Task: estimate the ωB97M-V/SMD//B3LYP-D4 result for the aqueous cleavage of the Si-Ge bond of Si(OSiH3)2(GeH3)-GeH3 (a cluster model of SiGe under its native oxide) by F⁻ (plus 3 explicit H2O, etchant conc. 1 M, proceeding associatively) (remark: this method missed its lab check).
Answer: Gibbs energy of the reactant complex relative to the separated reactants (25 °C) 42.6 kJ/mol, Gibbs energy of the first intermediate relative to the separated reactants (adduct, 25 °C) 23.4 kJ/mol, Gibbs energy of the second transition state relative to the separated reactants (Si-Ge breaks, 25 °C) 37.5 kJ/mol, Gibbs energy of the second intermediate relative to the separated reactants (with the bond broken and a new group on the center, 25 °C) 13.4 kJ/mol, Gibbs energy of the third intermediate relative to the separated reactants (with the bond broken and a new group on the center, 25 °C) 33.2 kJ/mol and Gibbs energy of the product complex relative to the separated reactants (25 °C) -73.8 kJ/mol

Q: What does ωB97M-V/SMD//B3LYP-D4 give for the aqueous cleavage of the Si-Cl bond of Si(OSiH3)2(OH)-Cl (a cluster model of SiO2 with leftover Cl) by water (associative mechanism, in pure water, 3 extra water molecules treated explicitly) (remark: this method missed its lab check)?
A: The Gibbs energy of the reactant complex relative to the separated reactants (25 °C) is 13.2 kJ/mol, the Gibbs energy of the first transition state relative to the separated reactants (Si-O forms, 25 °C) is 41.9 kJ/mol, the Gibbs energy of the intermediate relative to the separated reactants (adduct, 25 °C) is 26.7 kJ/mol, the Gibbs energy of the second transition state relative to the separated reactants (Si-Cl breaks and 2 H transfers, 25 °C) is 28.3 kJ/mol and the Gibbs energy of the product complex relative to the separated reactants (25 °C) is -21.7 kJ/mol.

Q: What does PBE0-D3(BJ)/SMD//B3LYP-D4 give for HF-mediated Si–O bond hydrolysis in Si(OH)₃–OSiH₃ (SiO₂ cluster model) in water (plus 3 explicit H2O, etchant conc. 1 M, proceeding associatively) (remark: this method missed its lab check)?
A: The Gibbs energy of the reactant complex relative to the separated reactants (25 °C) is 21.4 kJ/mol, the Gibbs energy of the first transition state relative to the separated reactants (Si-O forms, 25 °C) is 65.5 kJ/mol, the Gibbs energy of the first intermediate relative to the separated reactants (adduct, 25 °C) is 61.0 kJ/mol, the Gibbs energy of the second intermediate relative to the separated reactants (adduct, 25 °C) is 84.0 kJ/mol, the Gibbs energy of the third intermediate relative to the separated reactants (adduct, 25 °C) is 82.3 kJ/mol and the Gibbs energy of the product complex relative to the separated reactants (25 °C) is 32.4 kJ/mol.

Task: estimate the ωB97M-V/SMD//B3LYP-D4 result for the aqueous cleavage of the Si-N bond of SiF3-N(SiH3)2 (a cluster model of silicon nitride) by H2SO4 (3 further explicit waters, etchant at 1 mol/L, its parts already together, associative path) (remark: this method missed its lab check).
Answer: Gibbs energy of the reactant complex relative to the separated reactants (25 °C) 32.9 kJ/mol, Gibbs energy of the first intermediate relative to the separated reactants (adduct, 25 °C) 35.5 kJ/mol, Gibbs energy of the second transition state relative to the separated reactants (H transfer, 25 °C) 51.4 kJ/mol, Gibbs energy of the second intermediate relative to the separated reactants (adduct, 25 °C) 38.8 kJ/mol, Gibbs energy of the third intermediate relative to the separated reactants (adduct, 25 °C) 23.9 kJ/mol and Gibbs energy of the fourth transition state relative to the separated reactants (Si-O forms and H transfer, 25 °C) 43.6 kJ/mol

Q: What does DLPNO-CCSD(T)/CBS//B3LYP-D4 plus ωB97M-V/SMD solvation give for the breaking of the silicon-silicon bond in SiH₂(SiH₃)-SiH₃ (a molecular model of silicon) by NH₃ under aqueous conditions (adduct-free direct pathway, 1 M etchant, 3 added explicit waters) (remark: this method missed its lab check)?
A: The Gibbs energy of the reactant complex relative to the separated reactants (25 °C) is 34.4 kJ/mol, the Gibbs energy of the first transition state relative to the separated reactants (Si-N forms and Si-Si breaks, 25 °C) is 154.0 kJ/mol, the Gibbs energy of the intermediate relative to the separated reactants (with the bond broken and a new group on the center, 25 °C) is 150.5 kJ/mol, the Gibbs energy of the second transition state relative to the separated reactants (2 H transfers, 25 °C) is 164.0 kJ/mol and the Gibbs energy of the product complex relative to the separated reactants (25 °C) is -16.3 kJ/mol.

Task: estimate the ωB97M-V/C-PCM//B3LYP-D4 result for the cleavage of the Si–O bond in Si(OH)₂F-OH by aqueous H₃PO₄ (plus 3 explicit H2O, etchant conc. 1 M, proceeding associatively) (remark: this method missed its lab check).
Answer: Gibbs energy of the reactant complex relative to the separated reactants (25 °C) 10.1 kJ/mol, Gibbs energy of the first transition state relative to the separated reactants (Si-O forms, 25 °C) 31.3 kJ/mol, Gibbs energy of the first intermediate relative to the separated reactants (adduct, 25 °C) 24.7 kJ/mol, Gibbs energy of the second intermediate relative to the separated reactants (adduct, 25 °C) 33.8 kJ/mol, Gibbs energy of the third transition state relative to the separated reactants (Si-O breaks, 25 °C) 38.8 kJ/mol and Gibbs energy of the product complex relative to the separated reactants (25 °C) 10.2 kJ/mol

Q: What does PBE0-D3(BJ)/SMD//B3LYP-D4 give for the aqueous cleavage of the Si-Si bond of SiH2(OH)-SiH2CH3 (a cluster model of carbon-doped silicon) by HF2⁻ (plus 3 explicit H2O, etchant conc. 1 M, proceeding associatively) (remark: this method missed its lab check)?
A: The Gibbs energy of the reactant complex relative to the separated reactants (25 °C) is 19.2 kJ/mol, the Gibbs energy of the first transition state relative to the separated reactants (Si-F forms, 25 °C) is 63.8 kJ/mol, the Gibbs energy of the intermediate relative to the separated reactants (adduct, 25 °C) is 39.2 kJ/mol, the Gibbs energy of the second transition state relative to the separated reactants (Si-Si breaks and 2 H transfers, 25 °C) is 92.5 kJ/mol and the Gibbs energy of the product complex relative to the separated reactants (25 °C) is -85.2 kJ/mol.

Q: What does PBE0-D3(BJ)/SMD//B3LYP-D4 give for the aqueous cleavage of the Si-N bond of Si(OH)3-NH2 (a cluster model of silicon nitride) by water (1 further explicit water, in pure water, associative path) (remark: this method missed its lab check)?
A: The Gibbs energy of the reactant complex relative to the separated reactants (25 °C) is 6.7 kJ/mol, the Gibbs energy of the first transition state relative to the separated reactants (Si-O forms and 2 H transfers, 25 °C) is 59.2 kJ/mol, the Gibbs energy of the intermediate relative to the separated reactants (adduct, 25 °C) is -6.4 kJ/mol, the Gibbs energy of the second transition state relative to the separated reactants (Si-N breaks, 25 °C) is 3.9 kJ/mol and the Gibbs energy of the product complex relative to the separated reactants (25 °C) is -40.2 kJ/mol.

Task: estimate the ωB97M-V/SMD//B3LYP-D4 result for Si-N bond breaking by H2O (aqueous, Si3N4 cluster model Si(NHSiH₃)(NH₂)₂-NHSiH₃) (associative mechanism, in pure water, 3 extra water molecules treated explicitly) (remark: this method missed its lab check).
Answer: Gibbs energy of the reactant complex relative to the separated reactants (25 °C) 15.1 kJ/mol, Gibbs energy of the first transition state relative to the separated reactants (Si-O forms, 25 °C) 81.6 kJ/mol, Gibbs energy of the first intermediate relative to the separated reactants (adduct, 25 °C) -4.0 kJ/mol, Gibbs energy of the second transition state relative to the separated reactants (H transfer, 25 °C) 42.5 kJ/mol, Gibbs energy of the second intermediate relative to the separated reactants (adduct, 25 °C) 36.1 kJ/mol and Gibbs energy of the third intermediate relative to the separated reactants (adduct, 25 °C) 18.1 kJ/mol

Task: estimate the ωB97M-V/SMD//B3LYP-D4 result for the aqueous cleavage of the Si-N bond of Si(NH2)2F-NHSiH3 (a cluster model of silicon nitride) by NH2O⁻ (3 further explicit waters, etchant at 1 mol/L, associative path) (remark: this method missed its lab check).
Answer: Gibbs energy of the reactant complex relative to the separated reactants (25 °C) 18.5 kJ/mol, Gibbs energy of the first transition state relative to the separated reactants (Si-O forms, 25 °C) 45.1 kJ/mol, Gibbs energy of the first intermediate relative to the separated reactants (adduct, 25 °C) -17.4 kJ/mol, Gibbs energy of the second transition state relative to the separated reactants (H transfer, 25 °C) 0.0 kJ/mol, Gibbs energy of the second intermediate relative to the separated reactants (adduct, 25 °C) -12.5 kJ/mol and Gibbs energy of the third transition state relative to the separated reactants (Si-O forms, 25 °C) 36.7 kJ/mol

Q: What does r2SCAN-D4/SMD//B3LYP-D4 give for the reaction of HF with Ge(SiH₃)₂F–SiH₃ (model compound for SiGe) that cleaves the Ge–Si linkage in aqueous solution (plus 3 explicit H2O, etchant conc. 1 M, proceeding associatively) (remark: this method missed its lab check)?
A: The Gibbs energy of the reactant complex relative to the separated reactants (25 °C) is 26.8 kJ/mol, the Gibbs energy of the intermediate relative to the separated reactants (adduct, 25 °C) is 32.1 kJ/mol, the Gibbs energy of the second transition state relative to the separated reactants (Ge-Si breaks and H transfer, 25 °C) is 152.6 kJ/mol and the Gibbs energy of the product complex relative to the separated reactants (25 °C) is 9.4 kJ/mol.

Task: estimate the PBE0-D3(BJ)/SMD//B3LYP-D4 result for the reaction Si(OH)₂F-OSi(OH)₃ + CH3COOH (aq, Si-O cleavage, SiO₂ cluster model) (plus 3 explicit H2O, etchant conc. 1 M, proceeding associatively) (remark: this method missed its lab check).
Answer: Gibbs energy of the reactant complex relative to the separated reactants (25 °C) -1.9 kJ/mol, Gibbs energy of the first transition state relative to the separated reactants (Si-O forms, 25 °C) 40.0 kJ/mol, Gibbs energy of the first intermediate relative to the separated reactants (adduct, 25 °C) 36.0 kJ/mol, Gibbs energy of the second transition state relative to the separated reactants (H transfer, 25 °C) 68.2 kJ/mol, Gibbs energy of the second intermediate relative to the separated reactants (adduct, 25 °C) 69.0 kJ/mol and Gibbs energy of the third transition state relative to the separated reactants (Si-O breaks, 25 °C) 75.6 kJ/mol

Task: estimate the DLPNO-CCSD(T)/CBS//B3LYP-D4 plus ωB97M-V/SMD solvation result for the aqueous cleavage of the Si-C bond of Si(OH)3-CH=CH2 (a cluster model of a low-k film, as made or after a plasma) by acid hydrolysis with H3O⁺ (adduct-free direct pathway, 1 M etchant, 3 added explicit waters) (remark: this method missed its lab check; probably too high, as the hydronium must stay beside the bond).
Answer: Gibbs energy of the reactant complex relative to the separated reactants (25 °C) 30.5 kJ/mol, Gibbs energy of the first transition state relative to the separated reactants (H transfer, 25 °C) 148.7 kJ/mol, Gibbs energy of the intermediate relative to the separated reactants (with the bond whole, 25 °C) 98.2 kJ/mol, Gibbs energy of the second transition state relative to the separated reactants (Si-O forms and Si-C breaks, 25 °C) 104.7 kJ/mol and Gibbs energy of the product complex relative to the separated reactants (25 °C) -53.7 kJ/mol

Q: What does LC-ωPBE-D3(BJ)/SMD//B3LYP-D4 give for the aqueous cleavage of the Si-N bond of Si(NH2)3-NHSiH3 (a cluster model of silicon nitride) by NH2O⁻ (3 further explicit waters, etchant at 1 mol/L, associative path) (remark: this method missed its lab check)?
A: The Gibbs energy of the reactant complex relative to the separated reactants (25 °C) is 16.6 kJ/mol, the Gibbs energy of the first transition state relative to the separated reactants (Si-O forms, 25 °C) is 49.1 kJ/mol, the Gibbs energy of the first intermediate relative to the separated reactants (adduct, 25 °C) is 30.4 kJ/mol, the Gibbs energy of the second transition state relative to the separated reactants (H transfer, 25 °C) is 61.0 kJ/mol, the Gibbs energy of the second intermediate relative to the separated reactants (adduct, 25 °C) is 62.9 kJ/mol and the Gibbs energy of the product complex relative to the separated reactants (25 °C) is 4.0 kJ/mol.

Q: What does LC-ωPBE-D3(BJ)/SMD//B3LYP-D4 give for Ge–H bond oxidation in Ge(GeH₃)₂F-H (Ge cluster model) by aqueous HO₂⁻ (1 M etchant, +3 explicit H2O, multi-step oxidation) (remark: this method missed its lab check)?
A: The Gibbs energy of the reactant complex relative to the separated reactants (25 °C) is 11.0 kJ/mol, the Gibbs energy of the intermediate relative to the separated reactants (adduct, 25 °C) is -9.5 kJ/mol, the Gibbs energy of the second transition state relative to the separated reactants (H-O forms, Ge-H breaks, O-O breaks and H transfer, 25 °C) is 132.7 kJ/mol and the Gibbs energy of the product complex relative to the separated reactants (25 °C) is -381.4 kJ/mol.

Task: estimate the PBE0-D3(BJ)/SMD//B3LYP-D4 result for Si–C scission (cluster: Si(OSiH₃)(OH)₂-CH₃, model for: low-k OSG, etchant: aq. HF₂⁻) (plus 3 explicit H2O, etchant conc. 1 M, proceeding associatively) (remark: this method missed its lab check).
Answer: Gibbs energy of the reactant complex relative to the separated reactants (25 °C) 11.3 kJ/mol, Gibbs energy of the first transition state relative to the separated reactants (Si-F forms and H transfer, 25 °C) 101.5 kJ/mol, Gibbs energy of the intermediate relative to the separated reactants (adduct, 25 °C) 54.4 kJ/mol, Gibbs energy of the second transition state relative to the separated reactants (Si-C breaks and H transfer, 25 °C) 158.3 kJ/mol and Gibbs energy of the product complex relative to the separated reactants (25 °C) -80.5 kJ/mol

Task: estimate the r2SCAN-D4/SMD//B3LYP-D4 result for the aqueous cleavage of the Ga-N bond of [Ga(OH)3-NH2]⁻ (a cluster model of GaN in an alkali) by HF with H3O⁺ (3 extra explicit H2O, [preassociated etchant] = 1 M, via initial coordination of the entering group to the metal) (remark: this method missed its lab check; includes the metal's uptake of water; the metal may hold too few waters).
Answer: Gibbs energy of the reactant complex relative to the separated reactants (25 °C) -122.5 kJ/mol, Gibbs energy of the first transition state relative to the separated reactants (Ga-F forms, 25 °C) -112.3 kJ/mol, Gibbs energy of the intermediate relative to the separated reactants (with the bond whole and a new group other than water on the metal, 25 °C) -138.7 kJ/mol, Gibbs energy of the second transition state relative to the separated reactants (Ga-N breaks, 25 °C) -104.9 kJ/mol and Gibbs energy of the product complex relative to the separated reactants (25 °C) -145.1 kJ/mol

Task: estimate the r2SCAN-D4/SMD//B3LYP-D4 result for the aqueous cleavage of the Si-H bond of SiH(SiH3)2-H (a cluster model of silicon) by acid hydrolysis with H3O⁺ (adduct-free direct pathway, 1 M etchant, 3 added explicit waters) (remark: this method missed its lab check; probably too high, as the hydronium must stay beside the bond).
Answer: Gibbs energy of the reactant complex relative to the separated reactants (25 °C) 34.5 kJ/mol, Gibbs energy of the transition state relative to the separated reactants (Si-O forms, Si-H breaks and 2 H transfers, 25 °C) 127.1 kJ/mol and Gibbs energy of the product complex relative to the separated reactants (25 °C) -3.9 kJ/mol

Q: What does ωB97M-V/C-PCM//B3LYP-D4 give for the reaction of HF with In(OH)F(H₂O)–OIn(OH)₂(H₂O) (model compound for In₂O₃) that cleaves the In–O linkage in aqueous solution (with 3 extra explicit water molecules and 1 M etchant, route where the new group first attaches to the metal) (remark: this method missed its lab check; includes the metal's uptake of water; the metal may hold too few waters; forms with a further bridge, which can be much lower, were left out)?
A: The Gibbs energy of the reactant complex relative to the separated reactants (25 °C) is -74.6 kJ/mol, the Gibbs energy of the first transition state relative to the separated reactants (In-F forms, 25 °C) is -64.4 kJ/mol, the Gibbs energy of the intermediate relative to the separated reactants (with the bond whole and a new group other than water on the metal, 25 °C) is -122.8 kJ/mol, the Gibbs energy of the second transition state relative to the separated reactants (In-O breaks, 25 °C) is -74.2 kJ/mol and the Gibbs energy of the product complex relative to the separated reactants (25 °C) is -71.5 kJ/mol.

Q: What does PBE0-D3(BJ)/SMD//B3LYP-D4 give for the aqueous cleavage of the Si-O bond of SiF3-OGe(OH)3 (a cluster model of SiGe's oxide) by HF2⁻ (3 further explicit waters, etchant at 1 mol/L, associative path) (remark: this method missed its lab check)?
A: The Gibbs energy of the reactant complex relative to the separated reactants (25 °C) is 4.2 kJ/mol, the Gibbs energy of the first intermediate relative to the separated reactants (adduct, 25 °C) is -31.4 kJ/mol, the Gibbs energy of the second transition state relative to the separated reactants (Si-F forms and 4 H transfers, 25 °C) is 1.5 kJ/mol, the Gibbs energy of the second intermediate relative to the separated reactants (adduct, 25 °C) is -38.0 kJ/mol, the Gibbs energy of the third transition state relative to the separated reactants (Si-O breaks, 25 °C) is -21.0 kJ/mol and the Gibbs energy of the product complex relative to the separated reactants (25 °C) is -41.8 kJ/mol.

Q: What does PBE0-D3(BJ)/SMD//B3LYP-D4 give for the cleavage of the Si–N bond of the silicon nitride cluster model Si(NHSiH₃)₂(OH)-NHSiH₃ by H₃PO₄ in aqueous solution (plus 3 explicit H2O, etchant conc. 1 M, proceeding associatively) (remark: this method missed its lab check)?
A: The Gibbs energy of the reactant complex relative to the separated reactants (25 °C) is 16.2 kJ/mol, the Gibbs energy of the first intermediate relative to the separated reactants (adduct, 25 °C) is 15.0 kJ/mol, the Gibbs energy of the second transition state relative to the separated reactants (H transfer, 25 °C) is 21.8 kJ/mol, the Gibbs energy of the second intermediate relative to the separated reactants (adduct, 25 °C) is 14.8 kJ/mol, the Gibbs energy of the third transition state relative to the separated reactants (Si-N breaks, 25 °C) is 25.6 kJ/mol and the Gibbs energy of the product complex relative to the separated reactants (25 °C) is -36.6 kJ/mol.

Q: What does r2SCAN-D4/SMD//B3LYP-D4 give for the aqueous reaction of water with the GaAs model cluster Ga(OH)₂(H₂O)-AsH₂ that breaks the Ga–As bond (no further explicit waters, etchant at 1 mol/L, hydrolysis) (remark: this method missed its lab check; includes the metal's uptake of water; the metal may hold too few waters)?
A: The Gibbs energy of the reactant complex relative to the separated reactants (25 °C) is 0.8 kJ/mol, the Gibbs energy of the first transition state relative to the separated reactants (2 H transfers, 25 °C) is 76.3 kJ/mol, the Gibbs energy of the intermediate relative to the separated reactants (with the bond whole and no new group other than water on the metal, 25 °C) is 22.4 kJ/mol and the Gibbs energy of the product complex relative to the separated reactants (25 °C) is 16.8 kJ/mol.

Q: What does ωB97M-V/SMD//B3LYP-D4 give for the TaO(OH)₂-NHTaO(OH)₂ + H₃O⁺ acid hydrolysis reaction (aq, Ta–N cleavage, cluster model of oxidized Ta nitride surface) (3 extra explicit H2O, [etchant] = 1 M, hydrolysis pathway) (remark: this method missed its lab check; includes the metal's uptake of water; the metal may hold too few waters; forms with a further bridge, which can be much lower, were left out)?
A: The Gibbs energy of the reactant complex relative to the separated reactants (25 °C) is -102.2 kJ/mol, the Gibbs energy of the transition state relative to the separated reactants (Ta-N breaks, 25 °C) is -60.2 kJ/mol and the Gibbs energy of the product complex relative to the separated reactants (25 °C) is -116.1 kJ/mol.

Q: What does LC-ωPBE-D3(BJ)/SMD//B3LYP-D4 give for the aqueous-phase reaction of H₂F₃⁻ with Ge(GeH₃)(OH)₂-GeH₃ (Ge cluster model) that breaks the Ge-Ge bond (plus 3 explicit H2O, etchant conc. 1 M, proceeding associatively) (remark: this method missed its lab check)?
A: The Gibbs energy of the reactant complex relative to the separated reactants (25 °C) is 29.9 kJ/mol, the Gibbs energy of the first transition state relative to the separated reactants (Ge-F forms, 25 °C) is 56.0 kJ/mol, the Gibbs energy of the first intermediate relative to the separated reactants (adduct, 25 °C) is 48.0 kJ/mol, the Gibbs energy of the second transition state relative to the separated reactants (Ge-Ge breaks, 25 °C) is 138.8 kJ/mol, the Gibbs energy of the second intermediate relative to the separated reactants (with the bond broken and a new group on the center, 25 °C) is 129.6 kJ/mol and the Gibbs energy of the third transition state relative to the separated reactants (2 H transfers, 25 °C) is 133.1 kJ/mol.

Task: estimate the r2SCAN-D4/SMD//B3LYP-D4 result for the Si–N bond-breaking reaction between HF₂⁻ and a cluster mimicking silicon nitride (Si(NHSiH₃)₃-NH₂) under aqueous conditions (plus 3 explicit H2O, etchant conc. 1 M, proceeding associatively) (remark: this method missed its lab check).
Answer: Gibbs energy of the reactant complex relative to the separated reactants (25 °C) 8.3 kJ/mol, Gibbs energy of the first transition state relative to the separated reactants (Si-F forms, 25 °C) 27.9 kJ/mol, Gibbs energy of the intermediate relative to the separated reactants (adduct, 25 °C) -40.2 kJ/mol, Gibbs energy of the second transition state relative to the separated reactants (Si-N breaks, 25 °C) -10.3 kJ/mol and Gibbs energy of the product complex relative to the separated reactants (25 °C) -58.7 kJ/mol

Q: What does ωB97M-V/SMD//B3LYP-D4 give for the reaction of HBr with GaCl₂(H₂O)–NH₂ (model compound for GaN) that cleaves the Ga–N linkage in aqueous solution (3 extra explicit H2O, [preassociated etchant] = 1 M, via initial coordination of the entering group to the metal) (remark: this method missed its lab check; includes the metal's uptake of water; the metal may hold too few waters)?
A: The Gibbs energy of the reactant complex relative to the separated reactants (25 °C) is -5.7 kJ/mol, the Gibbs energy of the first transition state relative to the separated reactants (Ga-Br forms, 25 °C) is 19.6 kJ/mol, the Gibbs energy of the intermediate relative to the separated reactants (with the bond whole and a new group other than water on the metal, 25 °C) is -8.1 kJ/mol, the Gibbs energy of the second transition state relative to the separated reactants (Ga-N breaks and H transfer, 25 °C) is 42.8 kJ/mol and the Gibbs energy of the product complex relative to the separated reactants (25 °C) is -24.3 kJ/mol.

Task: estimate the LC-ωPBE-D3(BJ)/SMD//B3LYP-D4 result for the breaking of the silicon-silicon bond in SiH₂(OH)-Si(OH)₃ (a molecular model of silicon) by HF under aqueous conditions (plus 3 explicit H2O, etchant conc. 1 M, proceeding associatively) (remark: this method missed its lab check).
Answer: Gibbs energy of the reactant complex relative to the separated reactants (25 °C) 15.0 kJ/mol, Gibbs energy of the first transition state relative to the separated reactants (Si-F forms and 2 H transfers, 25 °C) 78.2 kJ/mol, Gibbs energy of the first intermediate relative to the separated reactants (adduct, 25 °C) 50.7 kJ/mol, Gibbs energy of the second transition state relative to the separated reactants (Si-Si breaks, 25 °C) 107.5 kJ/mol, Gibbs energy of the second intermediate relative to the separated reactants (with the bond broken and a new group on the center, 25 °C) 93.0 kJ/mol and Gibbs energy of the product complex relative to the separated reactants (25 °C) -104.0 kJ/mol

Q: What does ωB97M-V/C-PCM//B3LYP-D4 give for the combined attack of HF and H₃O⁺ on a Si(OH)₃-NHBH₂ cluster representing SiBN with Si–N bond rupture in aqueous medium (associative reaction path, 1 M etchant as a preformed complex, 3 added explicit waters) (remark: this method missed its lab check)?
A: The Gibbs energy of the reactant complex relative to the separated reactants (25 °C) is 29.0 kJ/mol, the Gibbs energy of the first transition state relative to the separated reactants (Si-F forms and 3 H transfers, 25 °C) is 71.8 kJ/mol, the Gibbs energy of the first intermediate relative to the separated reactants (adduct, 25 °C) is 18.4 kJ/mol, the Gibbs energy of the second transition state relative to the separated reactants (2 H transfers, 25 °C) is 62.9 kJ/mol, the Gibbs energy of the second intermediate relative to the separated reactants (adduct, 25 °C) is 49.1 kJ/mol and the Gibbs energy of the third intermediate relative to the separated reactants (adduct, 25 °C) is 23.4 kJ/mol.

Q: What does PBE0-D3(BJ)/SMD//B3LYP-D4 give for the reaction of H₃PO₄ with Si(OH)₃–OSiF₃ (model compound for SiO₂) that cleaves the Si–O linkage in aqueous solution (plus 3 explicit H2O, etchant conc. 1 M, proceeding associatively) (remark: this method missed its lab check)?
A: The Gibbs energy of the reactant complex relative to the separated reactants (25 °C) is 9.5 kJ/mol, the Gibbs energy of the first transition state relative to the separated reactants (Si-O forms, 25 °C) is 53.4 kJ/mol, the Gibbs energy of the intermediate relative to the separated reactants (adduct, 25 °C) is 31.5 kJ/mol, the Gibbs energy of the second transition state relative to the separated reactants (Si-O breaks and H transfer, 25 °C) is 64.0 kJ/mol and the Gibbs energy of the product complex relative to the separated reactants (25 °C) is 15.6 kJ/mol.

Task: estimate the LC-ωPBE-D3(BJ)/SMD//B3LYP-D4 result for the aqueous-phase oxidation of Si(SiH₃)₂F-SiH₃ (a model cluster for silicon) by HO₂⁻ at the Si-Si bond (1 M etchant, +3 explicit H2O, multi-step oxidation) (remark: this method missed its lab check).
Answer: Gibbs energy of the reactant complex relative to the separated reactants (25 °C) 21.7 kJ/mol, Gibbs energy of the first intermediate relative to the separated reactants (adduct, 25 °C) 19.7 kJ/mol, Gibbs energy of the second transition state relative to the separated reactants (Si-O forms and Si-O breaks, 25 °C) 26.2 kJ/mol, Gibbs energy of the second intermediate relative to the separated reactants (with the bond whole, 25 °C) 18.4 kJ/mol, Gibbs energy of the third transition state relative to the separated reactants (Si-O forms and Si-O breaks, 25 °C) 25.2 kJ/mol and Gibbs energy of the third intermediate relative to the separated reactants (adduct, 25 °C) -24.9 kJ/mol

Q: What does ωB97M-V/SMD//B3LYP-D4 give for the aqueous cleavage of the Si-Si bond of SiH2(SiH3)-SiH3 (a cluster model of silicon) by HF (no further explicit waters, etchant at 1 mol/L, direct path with no adduct) (remark: this method missed its lab check)?
A: The Gibbs energy of the reactant complex relative to the separated reactants (25 °C) is 19.0 kJ/mol, the Gibbs energy of the transition state relative to the separated reactants (Si-F forms, Si-Si breaks and H transfer, 25 °C) is 187.7 kJ/mol and the Gibbs energy of the product complex relative to the separated reactants (25 °C) is -80.8 kJ/mol.

Task: estimate the PBE0-D3(BJ)/SMD//B3LYP-D4 result for aqueous-phase oxidation by peroxyacetic acid of the Si-Si bond in silicon modeled as a SiF₃-SiH₃ cluster (1 M etchant, +3 explicit H2O, multi-step oxidation) (remark: this method missed its lab check).
Answer: Gibbs energy of the reactant complex relative to the separated reactants (25 °C) 30.8 kJ/mol, Gibbs energy of the first transition state relative to the separated reactants (Si-O forms and H transfer, 25 °C) 37.2 kJ/mol, Gibbs energy of the intermediate relative to the separated reactants (adduct, 25 °C) 26.4 kJ/mol, Gibbs energy of the second transition state relative to the separated reactants (Si-O forms, Si-Si breaks, O-O breaks and H transfer, 25 °C) 39.0 kJ/mol and Gibbs energy of the product complex relative to the separated reactants (25 °C) -496.4 kJ/mol